With DFT-PBEsol, we obtain for In substituting for Se in Gd5Se2O10Br3 in C2/m (1 in 4) a cell length a of 12.24 angstrom, a unit-cell edge length b of 5.473 angstrom, a c lattice constant of 10.29 angstrom, an average distance from the impurity site to the 3 nearest atoms of 2.114 angstrom and a relative change in volume per atom of 2.369 %.